Computed values

## SnNaN (P6$_{3}$mc, hexagonal), ion: Na, by: vacancy
the learned potential PET-MAD (on structures that it relaxed and DFT didn't) results
sodium vacancy migration energy E$_{m}$ (machine-learning interatomic potential): 0.55 eV